First-principles data

Within harmonic transition-state theory on r2SCAN+rVV10//rev-vdW-DF2, the reaction CH3CH(CH3)OH* → CH3CH(CH3)O* + H* on Ru(0001) precovered with 1.3 hfac per nm² (1.59 nm² cell, hfac: hexafluoroacetylacetonate) (remark: the same calculation in rev-vdW-DF2 missed its lab check on clean surfaces' barriers; the barrier may be too high, as the path starts above the reactants' lowest state; any barrier to entering the layer is left out; may be too fast, as any rise to the separated fragments isn't counted) is found to have a common logarithm of the reaction probability per surface collision from the gas phase at 300 °C, layer blocking not included of 0.0.
Within harmonic transition-state theory on rev-vdW-DF2, SiH₃N(CH₃)₂* → SiH₂N(CH₃)₂* + H* on NbSi₂(101̄2), Si-terminated, 3.9 N(CH₃)₂ nm⁻² precoverage (surface cell area 1.53 nm²) (remark: this method missed its lab check on clean surfaces' barriers; the layer rearranges into a higher form than its reference, and a lower one may exist; getting through the layer probably has a higher barrier; no saddle, as the path falls straight to the products; may be too fast, as any rise to the separated fragments isn't counted) is found to have a common logarithm of the reaction probability per surface collision from the gas phase at 300 °C, layer blocking not included of -2.5.
the reaction MoCp2Cl2* → Mo(cyclo[CCHCHCHCH])CpCl2* + H* on Mo(110) precovered with 3.4 C2H5 per nm² (surface cell area 1.75 nm²) was studied in harmonic transition-state theory on RPBE//rev-vdW-DF2 (remark: any barrier to entering the layer is left out; may be too fast, as any rise to the separated fragments isn't counted; further bonds break past the saddle), where its common logarithm of the reaction probability per surface collision from the gas phase at 300 °C, layer blocking not included equals -7.7.
Within harmonic transition-state theory on rev-vdW-DF2, the reaction Sc(Me-amd)Cp2* → ScCp2* + Me-amd* on Al/Sc-terminated Al3Sc(111) precovered with 10.3 Sc per nm² (2.03 nm² cell, Me-amd: N,N'-dimethylacetamidinate) (remark: this method missed its lab check on clean surfaces' barriers; the barrier may be far too high, as the path may not begin at the reactant's lowest pose; may be too fast, as any rise to the separated fragments isn't counted) is found to have a log10 of the reaction probability per incident gas molecule at 300 °C of 0.0.
the reaction Ir(cod)(Cp)* → Ir(cyclo[CCHCHCHCH])(cod)* + H* on Ir(111) precovered with 7.4 O per nm² (1.61 nm² cell, cod: 1,5-cyclooctadiene) was studied in harmonic transition-state theory on r2SCAN+rVV10//rev-vdW-DF2 (remark: the same calculation in rev-vdW-DF2 missed its lab check on clean surfaces' barriers; the barrier may be too high, as the path starts above the reactants' lowest state; any barrier to entering the layer is left out; may be too fast, as any rise to the separated fragments isn't counted), where its common logarithm of the reaction probability per surface collision from the gas phase at 300 °C, layer blocking not included equals 0.0.
the reaction TiCpCl3* → TiCl3* + (Cp)* on Al-terminated γ-TiAl(110) precovered with 5.8 C2H5 per nm² (surface cell area 1.37 nm²) was studied in harmonic transition-state theory on RPBE//rev-vdW-DF2 (remark: the surface itself rearranges; the layer rearranges into a higher form than its reference, and a lower one may exist; may include a further rebuilding of the surface; only an estimate, as no saddle converged; may be too fast, as any rise to the separated fragments isn't counted), where its common logarithm of the reaction probability per surface collision from the gas phase at 300 °C, layer blocking not included equals -55.6.
the reaction Ru(chd)(CO)3* → Ru(cyclo[CH2CHCHCHCHCH])(CO)3* + H* on Al-terminated RuAl(100) precovered with 1.9 CH3CH(CH2)CH3 per nm² (1.61 nm² cell, chd: 1,3-cyclohexadiene) was studied in harmonic transition-state theory on RPBE//rev-vdW-DF2 (remark: any barrier to entering the layer is left out; may be too fast, as any rise to the separated fragments isn't counted), where its common logarithm of the reaction probability per surface collision from the gas phase at 300 °C, layer blocking not included equals -20.7.
Within harmonic transition-state theory on rev-vdW-DF2, the reaction Rh(acac)(cod)* → Rh(cod)* + acac* on Rh(211) precovered with 7.9 O per nm² (1.78 nm² cell, acac: acetylacetonate, cod: 1,5-cyclooctadiene) (remark: this method missed its lab check on clean surfaces' barriers; any barrier to entering the layer is left out; only an estimate, as no saddle converged; may be too fast, as any rise to the separated fragments isn't counted) is found to have a common logarithm of the reaction probability per surface collision from the gas phase at 300 °C, layer blocking not included of 0.0.
Within harmonic transition-state theory on RPBE//rev-vdW-DF2, the reaction SiH3CH3* → SiH2CH3* + H* on Ni-terminated δ-Ni2Si(100) (axes b < a < c) precovered with 7.6 CH3 per nm² (1.05 nm² cell) (remark: the layer rearranges into a higher form than its reference, and a lower one may exist; the search may have missed a lower arrangement of the layer; getting through the layer probably has a higher barrier) is found to have a common logarithm of the reaction probability per surface collision from the gas phase at 300 °C, layer blocking not included of -19.6.
Within harmonic transition-state theory on RPBE//rev-vdW-DF2, the reaction SiH2I2* → SiHI2* + H* on Si-terminated CoSi2(111) precovered with 2.7 Me-amd per nm² (1.49 nm² cell, Me-amd: N,N'-dimethylacetamidinate) (remark: the layer has a lower arrangement that the search missed; the barrier may be too low, as DFT didn't follow the whole path) is found to have a common logarithm of the reaction probability per surface collision from the gas phase at 300 °C, layer blocking not included of -17.3.
the reaction AlCl3* → AlCl2* + Cl* on Al-terminated Al3Ta(110) precovered with 5.7 I per nm² (1.4 nm² cell) was studied in harmonic transition-state theory on optB88-vdW//rev-vdW-DF2 (remark: the same calculation in rev-vdW-DF2 missed its lab check on clean surfaces' barriers; any barrier to entering the layer is left out; may be too fast, as any rise to the separated fragments isn't counted), where its common logarithm of the reaction probability per surface collision from the gas phase at 300 °C, layer blocking not included equals -0.1.
Within harmonic transition-state theory on RPBE//rev-vdW-DF2, the reaction Cu(hfac)(cod)* → Cu(cyclo[CH₂CH₂CHCHCH₂CHCHCH])(hfac)* + H* on Al-terminated θ-CuAl₂(001) precovered with 3.8 CH₃ per nm² (1.83 nm² cell, cod: 1,5-cyclooctadiene, hfac: hexafluoroacetylacetonate) (remark: the surface itself rearranges; the search may have missed a lower arrangement of the layer; may be too fast, as any rise to the separated fragments isn't counted) is found to have a common logarithm of the reaction probability per surface collision from the gas phase at 300 °C, layer blocking not included of -18.0.
the surface reaction SiH₂Cl₂_ad → SiHCl₂_ad + H_ad on Si-terminated WSi₂(112) (tetragonal phase) in the presence of 18.5 coadsorbed W per nm² (surface cell area 1.24 nm²) was studied in harmonic transition-state theory on optB88-vdW//rev-vdW-DF2 (remark: the same calculation in rev-vdW-DF2 missed its lab check on clean surfaces' barriers; the layer is metastable; only an estimate, as no saddle converged; may be too fast, as any rise to the separated fragments isn't counted; a reactant or product has no intact minimum; further bonds break past the saddle), where its log10 of the reaction probability per incident gas molecule at 300 °C equals 0.0.
the reaction MoH2Cp2* → MoHCp2* + H* on Si-terminated tetragonal MoSi2(112) precovered with 3.0 (Cp) per nm² (surface cell area 1.65 nm²) was studied in harmonic transition-state theory on RPBE//rev-vdW-DF2 (remark: the search may have missed a lower arrangement of the layer; any barrier to entering the layer is left out; may be too fast, as any rise to the separated fragments isn't counted), where its common logarithm of the reaction probability per surface collision from the gas phase at 300 °C, layer blocking not included equals -25.1.
the reaction Ni(tmeda)Cl2* → Ni(CH3N(CH2)CH2CH2N(CH3)CH3)Cl2* + H* on Ni/Si-terminated NiSi(111) precovered with 3.9 I per nm² (1.54 nm² cell, tmeda: tetramethylethylenediamine) was studied in harmonic transition-state theory on r2SCAN+rVV10//rev-vdW-DF2 (remark: the same calculation in rev-vdW-DF2 missed its lab check on clean surfaces' barriers; the barrier may be too high, as the path starts above the reactants' lowest state; the barrier may be too low, as DFT didn't follow the whole path; any barrier to entering the layer is left out; may be too fast, as any rise to the separated fragments isn't counted; may be bound too weakly, as this method favours another spin), where its common logarithm of the reaction probability per surface collision from the gas phase at 300 °C, layer blocking not included equals -9.4.
the reaction SiHCl3* → SiCl3* + H* on Si-terminated IrSi(011) (axes b < a < c) precovered with 5.1 F per nm² (1.57 nm² cell) was studied in harmonic transition-state theory on RPBE//rev-vdW-DF2 (remark: any barrier to entering the layer is left out; may be too fast, as any rise to the separated fragments isn't counted), where its common logarithm of the reaction probability per surface collision from the gas phase at 300 °C, layer blocking not included equals -13.2.